* fully dehydroxylated α-quartz SiO2(0001) surface terminated by siloxane bridges, reaction BCl3 → BCl2* + Cl* (dissociative adsorption), simulation cell of area 1.44 nm²: rev-vdW-DF2//r²SCAN+rVV10 (remark: not checked against measurements) adsorption energy before reaction (negative if bound) -0.32 eV
* bare W(110), tricarbonyl(cycloheptatriene)molybdenum adsorbed on a full inhibitor layer of bis(dimethylamino)dimethylsilane (bound by SiMe2(NMe2)2 → SiC4H12N* + C2H6N*; 1.3 per nm²), less one molecule per cell,, 1.48 nm² cell: transition-state theory on r²SCAN+rVV10 (remark: not checked against measurements; the adsorbed molecule has taken so much charge that it has all but reacted; with estimated vibrations) Arrhenius activation energy of molecular desorption (250 °C) 5.60 eV, log10 of the prefactor of molecular desorption in s⁻¹ (250 °C) 21.6, log10 of the rate constant of molecular desorption in s⁻¹ (150 °C) -45.1, log10 of the rate constant of molecular desorption in s⁻¹ (250 °C) -32.3, log10 of the rate constant of molecular desorption in s⁻¹ (350 °C) -23.7
* ZnInGaO4 (R3m), Fe on Zn's site, ordered model, charge +2, 4 unpaired electrons, no free-carrier scattering, 1e20 defects/cm³, averaged over directions: HSE06 (partly with r²SCAN force constants) + T-matrix and Boltzmann transport (remark: the same calculation in r2SCAN missed its lab check on dopants that give free carriers; the defect's scattering is probably a little low; leaves out scattering by the defect's spin or reorientation; the real, disordered material conducts heat much less well) lattice thermal conductivity at 300 K (with only the defect's force-constant change) 20.7 W/(m K)
* monoclinic ordered Ga0.125Al0.875N (#8), Ti at an interstitial site, chemically ordered alloy: r2SCAN meta-GGA (remark: the spin is unsure; a lower state may be missing) local moment on the Ti atom (charge +3, in its PAW sphere) 0.80 μB, local moment on the Ti atom (charge +2, in its PAW sphere) 1.46 μB, local moment on the Ti atom (charge 0, in its PAW sphere) 1.50 μB, local moment on the Ti atom (charge -1, in its PAW sphere) 0.41 μB
* am-In2O3, In atom (with a share of the trapped electrons; neighbours O at 2.05, 2.10, 2.24 and 2.38 Å; nearest metal In at 2.89 Å; 2.71 Å from the defect) at interstitial H (charge -1; as a hydroxyl; nearest metals In at 2.7 Å, In at 2.7 Å, In at 2.8 Å, In at 3.0 Å and In at 3.1 Å): r2SCAN meta-GGA (remark: not checked against measurements; a learned potential made the glass; it may ionize in a larger cell; metals trap two of the electrons, and in HSE06 such forms are almost never as stable as charge +1; without the cell's charged background, about 0.2 eV higher per unit of positive charge; with the core hole its sign may differ) initial-state In 1s binding-energy shift (relative to its element's mean in the defect-free film) 0.34 eV, initial-state In 1s binding-energy shift (relative to the same atom without the defect) 0.52 eV
* tetragonal CuAl2 (copper dialuminide) (#140), iodine trapped by the copper vacancy, 3 Cu and 10 Al neighbouring I, after migration of one Al from its own sublattice to that of Cu: r2SCAN meta-GGA vibrational energy ħω of I in the fixed host (lowest of three modes) 11 meV, vibrational energy ħω of I in the fixed host (middle of three modes) 13 meV, vibrational energy ħω of I in the fixed host (highest of three modes) 16 meV
* EtCpH adsorbed on hydroxylated α-Al2O3(0001), with 15.3 bridging OH per nm², adsorbed as the whole molecule, 0.73 per square nanometre: r²SCAN+rVV10 shortest nonbonded distance from adsorbate C to surface H 2.36 Å
* decomposition of chemisorbed or physisorbed AlClI3 to surface-bound AlClI2 and I on Al/Ni-terminated NiAl(110): optB88-vdW//rev-vdW-DF2 (remark: the same calculation in rev-vdW-DF2 missed its lab check; an adsorbate has partly split; the saddle has no imaginary mode on a rigid slab; the top lies below the separated reactants or products) activation barrier from the adsorbed reactant -0.01 eV
* Rh(111) slab with an OH adsorbate layer, A = 1.01 nm²: r²SCAN+rVV10//rev-vdW-DF2 (remark: the slab's lower magnetic state isn't used) mean formation energy per adsorbate (1.0 per nm², against H2O(g) and H2(g)) -0.19 eV, mean formation energy per adsorbate (4.0 per nm², against H2O(g) and H2(g)) -0.20 eV, mean formation energy per adsorbate (7.9 per nm², against H2O(g) and H2(g)) -0.21 eV, mean formation energy per adsorbate (11.9 per nm², against H2O(g) and H2(g)) -0.08 eV, mean formation energy per adsorbate (13.9 per nm², against H2O(g) and H2(g)) 0.03 eV, mean formation energy per adsorbate (15.9 per nm², against H2O(g) and H2(g)) 0.14 eV
* Si (Fd-3m), coherent twin boundary on (111), under 3% compressive strain along the plane's normal, counting the work against that constant stress, repeated every 34 Å: r2SCAN meta-GGA (remark: not checked against measurements; a shift away from the gap comes only from the repetition) computed band gap narrowing -0.005 eV, valence band edge relative to the perfect crystal's -0.007 eV, conduction band edge relative to the perfect crystal's -0.003 eV
* the gas-phase dissociative electron attachment e⁻ + tmeda → (CH3)2NCHCH2N(CH3)2 + H⁻, parent molecule: tetramethylethylenediamine: r²SCAN-D4//ωB97X-D3(BJ) (remark: not checked against measurements) thermochemical threshold energy at 0 K 2.88 eV
* cubic boron nitride, N self-interstitial, charge 0, spin 1/2, about D2 symmetry, nucleus: B with 4 N at 1.44 to 1.60 Å, 1.44 Å from the atom with the most spin, mean of 4 alike: DD-PBE0 on HSE06 geometries isotropic ¹¹B hyperfine coupling a 12.5 MHz, axial ¹¹B hyperfine coupling b (A∥ = a + 2b) 4.88 MHz, quadrupole coupling eQVzz/h of ¹¹B 0.70 MHz, net spin on the atom (in its Voronoi cell) 0.016 electrons
* substitutional chlorine impurity (Cl_O) in an amorphous oxide of In and Ga in the atomic ratio 3:1, in place of an O atom that was bonded to Ga at 1.81 and 1.99 Å and In at 2.10 Å, Fermi level at the bottom of the conduction band, with 1/2 Cl2 and 1/2 O2 as references: HISS (remark: a learned potential made the glass; not checked against measurements; one site in one model) formation energy (charge +1) 2.67 eV
* unsupported 8-cation-layer (101) slab cleaved from ferroelectric o-ZrO2 (Pca21), c-axis polarization, 37 Å² cell, 3 H2O added to each surface, 1 H⁺ relocated from the positively poled to the negatively poled surface: r²SCAN+rVV10 (remark: not checked against measurements) mean cation Bader charge in cation layer 1 (counted from the polarization's positive face) 2.68 e, mean cation Bader charge in cation layer 2 (counted from the polarization's positive face) 2.68 e, mean cation Bader charge in cation layer 3 (counted from the polarization's positive face) 2.68 e, mean cation Bader charge in cation layer 4 (counted from the polarization's positive face) 2.68 e, mean cation Bader charge in cation layer 5 (counted from the polarization's positive face) 2.68 e, mean cation Bader charge in cation layer 6 (counted from the polarization's positive face) 2.68 e
* clean monoclinic HfO2(-111) surface, ligand transfer O* + NbF5 → O-NbF4* + F*, which hands F to a top Hf atom (originally bonded to 6 O), cell area 1.31 nm²: HSE06-D3(BJ)//r²SCAN+rVV10 (remark: not checked against measurements; a higher saddle may lie on the way) activation barrier (from the adsorbed state) 0.46 eV, transition-state energy (relative to the separated reactants) -3.04 eV, reverse barrier 0.39 eV
* the gas-phase dissociation BCl2(Me-amd) → BCl2 + Me-amd, Me-amd: N,N'-dimethylacetamidinato: B2GP-PLYP-D3(BJ)//ωB97X-D3(BJ) (remark: not checked against measurements) bond dissociation energy at 0 K 5.41 eV
* free-standing brookite TiO2(001) slab with 6 cation layers, indices w.r.t. 9.2×5.4×5.1 Å cell, O swapped for 2 F on both sides, 1× per side per 50 Å²: r²SCAN+rVV10 (remark: not checked against measurements) mean bond length of O bound to 3 cations (at the surface) 1.97 Å, mean Bader charge of O bound to 3 cations (at the surface) -1.17 e
* oxygen vacancy near the a-Al2O3/a-InGaZnO4 interface, 0.2 Å from interface 1 in a-InGaZnO4, coordinated by 1 Al, 1 Ga and 1 Zn: HSE06 hybrid DFT (remark: one site in one model; one charge is only metastable; the glass itself may hold the carrier; a lower structure may be missing; this method missed its lab check) transition level above valence band of amorphous InGaZnO4 (+2/+1) 3.30 eV, transition level below conduction band of amorphous InGaZnO4 (+2/+1) -0.67 eV, transition level above valence band of amorphous Al2O3 (+2/+1) 2.91 eV, transition level below conduction band of amorphous Al2O3 (+2/+1) 2.53 eV, transition level above valence band of amorphous InGaZnO4 (+2/0) 2.71 eV, transition level below conduction band of amorphous InGaZnO4 (+2/0) -0.08 eV
* CH3C(a) → CH2C(a) + H(a) on the Ir(111) facet: harmonic transition-state theory on r²SCAN+rVV10//rev-vdW-DF2 (remark: the same calculation in rev-vdW-DF2 missed its lab check on barriers) log10 of the forward rate constant in s⁻¹ (200 °C) 4.8, log10 of the forward rate constant in s⁻¹ (300 °C) 6.2, log10 of the forward rate constant in s⁻¹ (400 °C) 7.1, log10 of the backward rate constant in s⁻¹ (300 °C, per site at unit coverages) 6.4
* reaction of [Si(C2H3O2)(OH)3] with C2H4O2 in water to give [Si(C2H3O2)2(OH)2] and H2O, ligand, in any protonation state: acetate: PBE0-D3(BJ)/SMD//B3LYP-D4 with no outer waters (remark: not checked against measurements, and ωB97M-V/SMD's mean absolute error on binding constants is 8.1 log units) log10 of the equilibrium constant at 25 °C -5.1
* Si28B24N54C8H10 model of amorphous SiBCN with 8 at.% hydrogen, reaction Si-C + H2 → Si-H + H-C of one molecule with one Si-C bond, at one 1.77 Å bond picked for a low transition state and for a low product, with the attacked Si bonded to 2 N and 1 C, and the leaving C to 1 B and 2 Si at angles of 110° and 117° to the bond: r²SCAN on r²SCAN+rVV10 geometries (remark: not checked against measurements; the glass is a bond-switching model; this glass's gap and easiest reactions may be those of defects) energy of the molecule beside the bond before it reacts (relative to the free gas and the empty glass) -0.03 eV
* Ge(100)-(2×1):H,SH (one of each per dimer, SH at the same end of every dimer in a row), band of the Ge-H stretch of GeH bonded to three Ge (4 modes per cell), simulation cell of 1.3 nm²: DFT (PBEsol) (remark: not checked against measurements; rough, from few k-points) infrared intensity (per cell, summed over both in-plane directions) 180 km/mol
* reaction of [ReO2F3(H2O)] with HF in water to give [ReO2F3(HF)] and H2O: r²SCAN-D4/SMD//B3LYP-D4 with no outer waters (remark: not checked against measurements, and ωB97M-V/SMD's mean absolute error on binding constants is 8.1 log units) log10 of the equilibrium constant at 25 °C -7.7
* isolated neutral Cu–Re atom pair, different orbitals for different spins, lowest state found: scalar-relativistic r²SCAN net number of unpaired spins (1.5 Å apart) 4, net number of unpaired spins (1.6 Å apart) 4, net number of unpaired spins (1.8 Å apart) 6, net number of unpaired spins (2 Å apart) 6, net number of unpaired spins (2.2 Å apart) 6
* free-standing (011) slab of monoclinic (P21/c) Hf0.5Zr0.5O2 with 7 cation layers, alternating Hf/Zr atomic layers, clean surfaces: one-shot HSE06 on r²SCAN+rVV10 orbitals and geometries (remark: not checked against measurements; the k-mesh can miss a band edge) ionisation energy (face with the higher vacuum level) 7.20 eV, ionisation energy (face with the lower vacuum level) 6.80 eV, electron affinity (face with the higher vacuum level) 2.06 eV, electron affinity (face with the lower vacuum level) 1.66 eV, computed band gap (counting any surface states) 5.14 eV
* MoSi2 (I4/mmm), free-standing 1.13 nm thick (110) film, 5 atomic layers, with 5.6 F atoms/nm² adsorbed in an ordered layer on the top face: RPBE on rescaled r²SCAN geometries density of states at the Fermi level (per atom of the conductor) 0.316 states/(eV atom)
* TiN(100) (clean surface), reaction ethanedithiol → C2H5S2* + H* (by S-H scission, with the H going to the surface's N; ethanedithiol = 1,2-ethanedithiol), supercell area of 1.16 nm²: RPBE//r²SCAN+rVV10 (remark: r2SCAN+rVV10 missed its lab check on barriers) transition-state energy (relative to the separated reactants) 0.25 eV
* oxygen atom at a regular site near the amorphous SiO2/amorphous InGaZnO4 interface, 1.3 Å into the amorphous InGaZnO4 from interface 1, total charge +1, reaction: O-H → H on another O, sought towards the channel's middle: r2SCAN meta-GGA (remark: one path at one site in one model; may include a change elsewhere in the stack; only H's modes are counted; not checked against measurements) zero-point correction to the forward barrier (with hydrogen) -0.128 eV, zero-point correction to the forward barrier (with deuterium) -0.090 eV, zero-point correction to the reverse barrier (with hydrogen) -0.131 eV, zero-point correction to the reverse barrier (with deuterium) -0.093 eV, zero-point correction to the reaction energy (with hydrogen) 0.004 eV, zero-point correction to the reaction energy (with deuterium) 0.002 eV
* O(2×2)/Ru(0001) surface with hcp-site O at 1/4 ML coverage, C atom (bonded to 2 H, N and C; C-N 1.46 Å, C-C 1.51 Å; one of 2 alike) of intact adsorbed NEt3, adsorbed at an areal density of 0.99/nm²: RPBE ΔSCF on r²SCAN+rVV10 geometries (remark: not checked against measurements) core-level C 1s binding-energy shift (relative to C bonded to 2 H, N and C in gaseous NEt3, after adding the adsorbate-free surface's work function) -0.55 eV
* 4H-silicon carbide, O at an interstitial site next to the C self-interstitial, 4H polytype, charge +2, Cs symmetry, local vibrational mode: the 6th highest of 6 found about its light atoms, in a phonon gap: r2SCAN meta-GGA (remark: further local modes may be missing) share of the mode's kinetic energy (on the defect's O) 0.29, share of the mode's kinetic energy (on a Si 1.74 Å from the defect's O) 0.22, share of the mode's kinetic energy (on a Si 1.67 Å from the defect's O) 0.06, share of the mode's kinetic energy (on a C 1.43 Å from the defect's C) 0.05, angle of the motion from the c axis (for the defect's O) 74 degrees
* Si27C18O45H54 model of organosilicate glass (SiCOH) with a methyl-to-silicon ratio of 2:3, one Kr atom, static structure, most stable location in one simulation box, center-to-nearest-atom distance in undisturbed glass: 3.06 Å, shortest contact: Kr···H 3.27 Å: r²SCAN+rVV10 (remark: the glass is a bond-switching model) harmonic wavenumber of the guest with the glass held still (highest mode) 60 cm-1, harmonic wavenumber of the guest with the glass held still (2nd highest mode) 50 cm-1, harmonic wavenumber of the guest with the glass held still (3rd highest mode) 30 cm-1
* monoclinic IrTe2 (iridium ditelluride) (#12), relaxed using the r2SCAN functional, b the shortest axis and a the longest: PBEsol + Boltzmann transport with a constant relaxation time (remark: the same calculation in r2SCAN missed its lab check on Hall coefficients for a constant mean free path; so anisotropic that a polycrystal's value can lie far from the mean) ordinary weak-field Hall coefficient at 295 K (negative if electron-like) (averaged over directions) -3.05 ×10⁻¹⁰ m³/C